DFT results

[HSE06 on r2SCAN geometries] monoclinic-phase HfO2(-111) without adsorbates, recoil ejection of O from the surface, O recoil perpendicular to and away from the surface, site 1.94 Å below the outermost atom, 4 O–Hf surface bonds, cell area 1.31 nm², 0 K (remark: not checked against measurements): frozen-atom removal energy (to take neutral O far away with every atom frozen) = 9.18 eV
[r²SCAN] Si(111):H (1 H on each outermost Si), recoil ejection of H from the surface, outermost H atom held by 1 H-Si bond to the surface, recoil direction 50° from the outward normal with random open azimuth, 1.15 nm² cell, 0 K (remark: this method missed its lab check on differences between elements' cohesive energies): frozen-atom removal energy (to take neutral H far away with every atom frozen) = 3.51 eV
[r2SCAN+rVV10 on r2SCAN geometries] Si0.5Ge0.5(100)-(2×1), with one H on each dimer atom, then modified (H replaced by Cl: 4.9 per nm²), recoil ejection of GeCl from the surface, kick along the outward normal to the group GeCl as a whole, which has 2 Ge-Ge and 1 Ge-Si bonds to the surface and whose Ge lies 2.06 Å below the highest atom, 1.22 nm² cell at 0 K (remark: not checked against measurements): frozen-atom removal energy (to take neutral GeCl far away with every atom frozen) = 5.36 eV